DFT results

Calculations on Sc on Ca's site in CaF2 in Fm-3m with DD-RSH-CAM (remark: this method missed its lab check on levels) yield a zero-phonon transition energy for hole capture by the q = 0 defect of 10.41 eV, a Franck–Condon relaxation energy on hole trapping by the 0 charge state of 2.02 eV, an average vibrational quantum for hole capture by a center of charge 0 of 49 meV, a lower-bound Huang-Rhys factor for capture of a hole by the defect with charge 0 of 41.5, a classical NMP hole-capture barrier (initial charge state 0) of 8.68 eV and a PL band maximum ħω_max for radiative capture of a VBM hole in charge state 0 of 8.39 eV.

With DD-RSH-CAM, we obtain for interstitial W in β-Ga2O3 in C2/m (remark: a lower state may be missing; this method missed its lab check on levels) a zero-phonon transition energy for hole capture by the q = +4 defect of 3.10 eV, a Franck–Condon relaxation energy on hole trapping by the +4 charge state of 1.10 eV, an average vibrational quantum for hole capture by a center of charge +4 of 83 meV, a lower-bound Huang-Rhys factor for capture of a hole by the defect with charge +4 of 13.2, a classical NMP hole-capture barrier (initial charge state +4) of 0.91 eV and a PL band maximum ħω_max for radiative capture of a VBM hole in charge state +4 of 2.00 eV.

With DD-RSH-CAM, we obtain for Zr incorporated on the Mo sublattice in hexagonal molybdenum ditelluride a zero-phonon transition energy for hole capture by the q = -2 defect of 0.62 eV, a Franck–Condon relaxation energy on hole trapping by the -2 charge state of 0.06 eV, a PL band maximum ħω_max for radiative capture of a VBM hole in charge state -2 of 0.56 eV and a PL band width W(300 K) for hole capture by the -2 state of 0.13 eV.

With r2SCAN+rVV10 with HSE06 band edges, we obtain for H incorporated on the As sublattice in ordered In₀.₇₅Al₀.₂₅As in P4̄3m (ordered alloy) a zero-phonon transition energy for hole capture by the q = +1 defect of 0.61 eV, a Franck–Condon relaxation energy on hole trapping by the +1 charge state of 0.78 eV, an average vibrational quantum for hole capture by a center of charge +1 of 37 meV and a classical NMP hole-capture barrier (initial charge state +1) of 0.01 eV.

Calculations on Cu on B's site in BN in F-43m with r2SCAN with HSE06 band edges (remark: this method missed its lab check on levels) yield a ZPL (e⁻ capture at q = 0) of 3.46 eV, a Franck–Condon relaxation energy on electron trapping by the 0 charge state of 0.42 eV, an average phonon energy ⟨ħω⟩ for electron trapping at a defect of charge 0 of 118 meV, a lower bound on the Huang–Rhys factor S for electron capture in charge state 0 of 3.6, a classical CC-diagram barrier to nonradiative electron trapping by a defect of charge 0 of 5.42 eV and a 300 K emission peak width (FWHM) for capture of a CBM electron by the 0 charge state of 0.53 eV.

With DD-RSH-CAM, we obtain for W incorporated on the Mg sublattice in rutile magnesium fluoride in P4₂/mnm a ZPL (e⁻ capture at q = +2) of 7.56 eV, a Franck–Condon relaxation energy on electron trapping by the +2 charge state of 1.83 eV, an average phonon energy ⟨ħω⟩ for electron trapping at a defect of charge +2 of 76 meV, a lower bound on the Huang–Rhys factor S for electron capture in charge state +2 of 24.0, a classical CC-diagram barrier to nonradiative electron trapping by a defect of charge +2 of 4.48 eV and an emission peak energy for radiative electron capture in charge state +2 of 5.73 eV.

With r2SCAN with HSE06 band edges, we obtain for Ag incorporated on the Si sublattice in 3C-silicon carbide in F4̄3m a zero-phonon transition energy for hole capture by the q = -1 defect of 1.77 eV, a Franck–Condon relaxation energy on hole trapping by the -1 charge state of 0.23 eV, an average vibrational quantum for hole capture by a center of charge -1 of 83 meV, a lower-bound Huang-Rhys factor for capture of a hole by the defect with charge -1 of 2.7, a classical NMP hole-capture barrier (initial charge state -1) of 2.64 eV and a PL band width W(300 K) for hole capture by the -1 state of 0.34 eV.

With r2SCAN with HSE06 band edges, we obtain for Si incorporated on the S sublattice in cubic cadmium sulphide in F4̄3m (remark: an unsure finite-size correction) a ZPL (e⁻ capture at q = +4) of 1.09 eV, a Franck–Condon relaxation energy on electron trapping by the +4 charge state of 0.77 eV, an average phonon energy ⟨ħω⟩ for electron trapping at a defect of charge +4 of 9 meV, a lower bound on the Huang–Rhys factor S for electron capture in charge state +4 of 89.7 and a classical CC-diagram barrier to nonradiative electron trapping by a defect of charge +4 of 0.03 eV.

With HSE06, we obtain for Ni on Ge's site in zinc-blende GeSi in F-43m (remark: this method missed its lab check on levels) a ZPL (e⁻ capture at q = 0) of 0.69 eV.

With HSE06, we obtain for Re incorporated on the Zr sublattice in ferroelectric orthorhombic zirconium dioxide a zero-phonon transition energy for hole capture by the q = 0 defect of 2.96 eV, a Franck–Condon relaxation energy on hole trapping by the 0 charge state of 1.22 eV, an average vibrational quantum for hole capture by a center of charge 0 of 68 meV, a lower-bound Huang-Rhys factor for capture of a hole by the defect with charge 0 of 18.0, a classical NMP hole-capture barrier (initial charge state 0) of 0.62 eV and a PL band maximum ħω_max for radiative capture of a VBM hole in charge state 0 of 1.74 eV.

Calculations on Cu on Zr's site in HfZrO4 in P-1 (an ordered alloy) with HSE06 (remark: this method missed its lab check on levels) yield a ZPL (e⁻ capture at q = -1) of 4.02 eV, a Franck–Condon relaxation energy on electron trapping by the -1 charge state of 1.15 eV, an average phonon energy ⟨ħω⟩ for electron trapping at a defect of charge -1 of 58 meV, a classical CC-diagram barrier to nonradiative electron trapping by a defect of charge -1 of 1.78 eV, an emission peak energy for radiative electron capture in charge state -1 of 2.87 eV and a 300 K emission peak width (FWHM) for capture of a CBM electron by the -1 charge state of 0.68 eV.

With r2SCAN with HSE06 band edges, we obtain for Mg on C's site in C in Fd-3m a ZPL (e⁻ capture at q = 0) of 3.05 eV, a Franck–Condon relaxation energy on electron trapping by the 0 charge state of 0.04 eV and a 300 K emission peak width (FWHM) for capture of a CBM electron by the 0 charge state of 0.11 eV.

With DD-RSH-CAM, we obtain for Pd incorporated on the Y sublattice in cubic yttria in Ia3̄ (site 8a, first coordination shell 6 × O, average site–O distance 2.28 Å) (remark: a charge may not be stable) a ZPL (e⁻ capture at q = 0) of 4.14 eV, a Franck–Condon relaxation energy on electron trapping by the 0 charge state of 1.73 eV, an average phonon energy ⟨ħω⟩ for electron trapping at a defect of charge 0 of 64 meV, a lower bound on the Huang–Rhys factor S for electron capture in charge state 0 of 27.0, a classical CC-diagram barrier to nonradiative electron trapping by a defect of charge 0 of 0.85 eV and an emission peak energy for radiative electron capture in charge state 0 of 2.42 eV.

With r2SCAN with HSE06 band edges, we obtain for the H interstitial in sinoite (disilicon dinitride oxide) (remark: a lower state may be missing) a zero-phonon transition energy for hole capture by the q = -1 defect of 3.34 eV, a Franck–Condon relaxation energy on hole trapping by the -1 charge state of 2.02 eV, an average vibrational quantum for hole capture by a center of charge -1 of 57 meV, a lower-bound Huang-Rhys factor for capture of a hole by the defect with charge -1 of 35.3, a classical NMP hole-capture barrier (initial charge state -1) of 0.21 eV and a PL band width W(300 K) for hole capture by the -1 state of 0.90 eV.

Calculations on Cl incorporated on the N sublattice in ordered Ga₀.₁₂₅Al₀.₈₇₅N in Cm (ordered alloy, Wyckoff position 4b coordinated by 3 Al and 1 Ga atoms at 1.90 Å on average) with r2SCAN with HSE06 band edges yield a zero-phonon transition energy for hole capture by the q = +1 defect of 4.28 eV, a Franck–Condon relaxation energy on hole trapping by the +1 charge state of 1.33 eV, an average vibrational quantum for hole capture by a center of charge +1 of 71 meV, a lower-bound Huang-Rhys factor for capture of a hole by the defect with charge +1 of 18.8, a classical NMP hole-capture barrier (initial charge state +1) of 1.63 eV and a PL band width W(300 K) for hole capture by the +1 state of 0.77 eV.

Calculations on Hf incorporated on the Si sublattice in α-silicon nitride (at the 6c position, 4 × N at ⟨d⟩ = 1.74 Å) with r2SCAN with HSE06 band edges yield a zero-phonon transition energy for hole capture by the q = -1 defect of 5.31 eV, a Franck–Condon relaxation energy on hole trapping by the -1 charge state of 1.25 eV, an average vibrational quantum for hole capture by a center of charge -1 of 80 meV, a lower-bound Huang-Rhys factor for capture of a hole by the defect with charge -1 of 15.6, a classical NMP hole-capture barrier (initial charge state -1) of 3.28 eV and a PL band width W(300 K) for hole capture by the -1 state of 0.78 eV.

Calculations on the Al interstitial in wurtzite cadmium selenide in P6₃mc with r2SCAN+rVV10 with HSE06 band edges (remark: a lower state may be missing; the guest may have taken a host atom's site) yield a zero-phonon transition energy for hole capture by the q = +1 defect of 0.83 eV and a Franck–Condon relaxation energy on hole trapping by the +1 charge state of 1.08 eV.

With r2SCAN with HSE06 band edges, we obtain for interstitial Al in zinc-blende ZnSe in F-43m (remark: a lower state may be missing; the guest may have taken a host atom's site) a zero-phonon transition energy for hole capture by the q = +1 defect of 1.22 eV, a Franck–Condon relaxation energy on hole trapping by the +1 charge state of 0.45 eV, an average vibrational quantum for hole capture by a center of charge +1 of 32 meV, a lower-bound Huang-Rhys factor for capture of a hole by the defect with charge +1 of 13.9, a classical NMP hole-capture barrier (initial charge state +1) of 0.33 eV and a PL band width W(300 K) for hole capture by the +1 state of 0.38 eV.

Calculations on the Si interstitial in aluminum nitride with r2SCAN with HSE06 band edges (remark: a lower state may be missing; the guest may have taken a host atom's site; an unsure finite-size correction) yield a ZPL (e⁻ capture at q = +4) of 3.02 eV, a Franck–Condon relaxation energy on electron trapping by the +4 charge state of 1.56 eV and a 300 K emission peak width (FWHM) for capture of a CBM electron by the +4 charge state of 0.69 eV.

Calculations on La incorporated on the Al sublattice in YAG (yttrium aluminum garnet) (site 16a, first coordination shell 6 × O, average site–O distance 1.92 Å) with DD-RSH-CAM (remark: the carriers may be the host's own) yield a ZPL (e⁻ capture at q = +1) of 6.51 eV, a Franck–Condon relaxation energy on electron trapping by the +1 charge state of 1.79 eV, an average phonon energy ⟨ħω⟩ for electron trapping at a defect of charge +1 of 64 meV, a lower bound on the Huang–Rhys factor S for electron capture in charge state +1 of 28.0, a classical CC-diagram barrier to nonradiative electron trapping by a defect of charge +1 of 3.09 eV and an emission peak energy for radiative electron capture in charge state +1 of 4.71 eV.

Calculations on the Na interstitial in B-tantala with r2SCAN with HSE06 band edges (remark: a lower state may be missing) yield a zero-phonon transition energy for hole capture by the q = 0 defect of 4.53 eV, a Franck–Condon relaxation energy on hole trapping by the 0 charge state of 1.23 eV, an average vibrational quantum for hole capture by a center of charge 0 of 100 meV, a lower-bound Huang-Rhys factor for capture of a hole by the defect with charge 0 of 12.3, a classical NMP hole-capture barrier (initial charge state 0) of 2.21 eV and a PL band width W(300 K) for hole capture by the 0 state of 0.84 eV.

Calculations on substitutional Pt in silicon with DD-RSH-CAM (remark: not converged with the cell's size) yield a ZPL (e⁻ capture at q = +1) of 0.73 eV.

Calculations on the Si interstitial in rhombohedral aluminium fluoride with r2SCAN with HSE06 band edges (remark: a lower state may be missing) yield a zero-phonon transition energy for hole capture by the q = 0 defect of 6.11 eV, a Franck–Condon relaxation energy on hole trapping by the 0 charge state of 1.88 eV and a PL band width W(300 K) for hole capture by the 0 state of 0.90 eV.

With HSE06, we obtain for Y on Ti's site in cubic SrTiO3 in Pm-3m (remark: not checked against measurements) a ZPL (e⁻ capture at q = 0) of 3.04 eV, a Franck–Condon relaxation energy on electron trapping by the 0 charge state of 1.35 eV, an average phonon energy ⟨ħω⟩ for electron trapping at a defect of charge 0 of 61 meV, a lower bound on the Huang–Rhys factor S for electron capture in charge state 0 of 22.1, a classical CC-diagram barrier to nonradiative electron trapping by a defect of charge 0 of 0.53 eV and an emission peak energy for radiative electron capture in charge state 0 of 1.69 eV.